DFT results

In0.375Al0.625As0.4375Sb0.5625/Ga0.875Al0.125Sb interface, pseudomorphic on GaSb(001) by HSE06 + SOC -> conduction band lineup (second layer measured from the first layer) -0.037 eV, valence band lineup (first layer measured from the second layer) -0.453 eV, computed band gap of the first layer 1.206 eV, computed band gap of the second layer 0.716 eV
Mg0.875Hg0.125Se/Hg0.1875Mg0.8125S0.1875Se0.8125 interface, pseudomorphic on InP(001) by HSE06 + SOC -> conduction band lineup (second layer measured from the first layer) -0.115 eV, valence band lineup (first layer measured from the second layer) -0.012 eV, computed band gap of the first layer 2.630 eV, computed band gap of the second layer 2.503 eV
Al0.75Ga0.25As0.5625Sb0.4375/In0.4375Al0.375Ga0.1875As on InP(001) by HSE06 + SOC -> conduction band lineup (second layer measured from the first layer) -0.565 eV, valence band lineup (first layer measured from the second layer) 0.221 eV, computed band gap of the first layer 1.544 eV, computed band gap of the second layer 1.199 eV
Cd0.0625Zn0.9375Se/AlSb0.1875P0.8125 interface, pseudomorphic on Ge(110) by HSE06 + SOC (remark: this method failed a lab check: barrier for electrons) -> conduction band lineup (second layer measured from the first layer) -0.023 eV
ZnSe/ZnTe0.5S0.5 interface, pseudomorphic on GaAs(110) by HSE06 + SOC -> conduction band lineup (second layer measured from the first layer) 0.376 eV, valence band lineup (first layer measured from the second layer) -0.494 eV, computed band gap of the first layer 2.318 eV, computed band gap of the second layer 2.199 eV
PbTi0.75Sn0.25O3/AgNbO3 interface, pseudomorphic on AgNbO3(001) by a dielectric-dependent hybrid + SOC (remark: this method failed a lab check: barrier for electrons) -> conduction band lineup (second layer measured from the first layer) -0.462 eV
InP0.8125Sb0.1875/In0.25Ga0.75P0.125Sb0.875 on GaSb(001) by HSE06 + SOC -> conduction band lineup (second layer measured from the first layer) 0.338 eV, valence band lineup (first layer measured from the second layer) -0.544 eV, computed band gap of the first layer 0.658 eV, computed band gap of the second layer 0.452 eV
ZnS0.8125Te0.1875/Zn0.6875Mg0.3125S on Zn0.6875Mg0.3125S(110) by HSE06 + SOC -> conduction band lineup (second layer measured from the first layer) 0.144 eV, valence band lineup (first layer measured from the second layer) 1.064 eV, computed band gap of the first layer 2.412 eV, computed band gap of the second layer 3.621 eV
ZnSe/Mg0.1875Cd0.8125S interface, pseudomorphic on GaAs(001) by HSE06 + SOC -> conduction band lineup (second layer measured from the first layer) -0.606 eV, valence band lineup (first layer measured from the second layer) 0.732 eV, computed band gap of the first layer 2.318 eV, computed band gap of the second layer 2.445 eV
AlP0.125As0.875/Cd0.125Zn0.875Se interface, pseudomorphic on GaAs(110) by HSE06 + SOC (remark: this method failed a lab check: barrier for electrons) -> conduction band lineup (second layer measured from the first layer) -0.234 eV
Al0.375In0.625P/In0.1875Ga0.8125As0.3125P0.6875 interface, pseudomorphic on GaAs(001) by HSE06 + SOC -> conduction band lineup (second layer measured from the first layer) -0.076 eV, valence band lineup (first layer measured from the second layer) -0.366 eV, computed band gap of the first layer 2.185 eV, computed band gap of the second layer 1.743 eV
MgS/Zn0.5625Mg0.4375S0.75Te0.25 interface, pseudomorphic on GaAs(001) by HSE06 + SOC -> conduction band lineup (second layer measured from the first layer) -0.268 eV, valence band lineup (first layer measured from the second layer) -1.659 eV, computed band gap of the first layer 4.534 eV, computed band gap of the second layer 2.607 eV
Si/Ge0.5Si0.5 interface, pseudomorphic on Si0.75Ge0.25(001) by HSE06 + SOC -> conduction band lineup (second layer measured from the first layer) 0.338 eV, valence band lineup (first layer measured from the second layer) -0.397 eV, computed band gap of the first layer 0.961 eV, computed band gap of the second layer 0.902 eV; vs observed: the interface of Si with Si0.5Ge0.5: conduction band offset 60 meV, or 0.06 eV (in size, film, 298 K, superlattice layers thicker than critical thickness, approximate, I-V transport), valence band offset 360 meV, or 0.36 eV (Si0.5Ge0.5's edge is the higher, film, strained, on unstrained Si (y = 0), error 60 meV, in situ x-ray photoemission)
InP0.125As0.875/InAs0.6875P0.25Sb0.0625 interface, pseudomorphic on GaSb(110) by HSE06 + SOC -> conduction band lineup (second layer measured from the first layer) 0.050 eV, valence band lineup (first layer measured from the second layer) -0.035 eV, computed band gap of the first layer 0.323 eV, computed band gap of the second layer 0.337 eV
Al0.75Ga0.25As0.5625Sb0.4375/AlSb0.4375As0.5625 interface, pseudomorphic on InP(001) by HSE06 + SOC -> conduction band lineup (second layer measured from the first layer) -0.121 eV, valence band lineup (first layer measured from the second layer) 0.130 eV, computed band gap of the first layer 1.544 eV, computed band gap of the second layer 1.553 eV
Ca0.5Ba0.5HfO3/KTaO3 interface, pseudomorphic on GdScO3(001) by a dielectric-dependent hybrid + SOC (remark: this method failed a lab check: barrier for electrons) -> conduction band lineup (second layer measured from the first layer) -1.979 eV
GaN/Ga0.875Al0.125N interface, pseudomorphic on ZnO(0001) by HSE06 + SOC -> conduction band lineup (second layer measured from the first layer) 0.147 eV, computed band gap of the first layer 3.036 eV, computed band gap of the second layer 3.247 eV
MgSe0.625S0.375/CdSe0.4375S0.5625 interface, pseudomorphic on InP(001) by HSE06 + SOC -> conduction band lineup (second layer measured from the first layer) -1.332 eV, valence band lineup (first layer measured from the second layer) -0.657 eV, computed band gap of the first layer 3.686 eV, computed band gap of the second layer 1.697 eV
β-In0.5Al0.5GaO3/β-In0.25Al0.75GaO3 interface, pseudomorphic on β-In0.25Al0.75GaO3(001) by a dielectric-dependent hybrid + SOC -> conduction band lineup (second layer measured from the first layer) 0.483 eV, computed band gap of the first layer 4.816 eV, computed band gap of the second layer 5.496 eV
β-Al0.25In0.25Ga1.5O3/β-Ga1.5Al0.5O3 interface, pseudomorphic on β-Al0.25In0.25Ga1.5O3(010) by a dielectric-dependent hybrid + SOC -> conduction band lineup (second layer measured from the first layer) 0.449 eV, computed band gap of the first layer 4.944 eV, computed band gap of the second layer 5.315 eV
Al0.375Ga0.625As0.375P0.625/GaP on GaP(110) by HSE06 + SOC -> conduction band lineup (second layer measured from the first layer) 0.286 eV, valence band lineup (first layer measured from the second layer) 0.116 eV, computed band gap of the first layer 1.817 eV, computed band gap of the second layer 2.218 eV
Pb0.5Ba0.5TiO3/SrTi0.5Zr0.5O3 interface, pseudomorphic on SrTi0.5Zr0.5O3(001) by a dielectric-dependent hybrid + SOC (remark: this method failed a lab check: barrier for electrons) -> conduction band lineup (second layer measured from the first layer) 0.941 eV
GaAs/Al0.875Ga0.125P0.875Sb0.125 interface, pseudomorphic on GaAs(001) by HSE06 + SOC -> conduction band lineup (second layer measured from the first layer) -0.189 eV, valence band lineup (first layer measured from the second layer) 0.492 eV, computed band gap of the first layer 1.304 eV, computed band gap of the second layer 1.608 eV
Zn0.5625Cd0.4375S0.75Te0.25/MgS interface, pseudomorphic on GaAs(001) by HSE06 + SOC -> conduction band lineup (second layer measured from the first layer) 0.928 eV, valence band lineup (first layer measured from the second layer) 1.882 eV, computed band gap of the first layer 1.725 eV, computed band gap of the second layer 4.534 eV